Computed values

We ran PBEsol on the (1 0 0) KNa2VO4 surface in I-42m (14.3 Å slab) and found that its γ_surf is 0.49 J/m2.
We ran PET-OMat-S (machine-learned potential) on Ba2RhNi in R3m and found that its lowest zone-center optical phonon frequency (negative if imaginary) is 49.39 cm-1.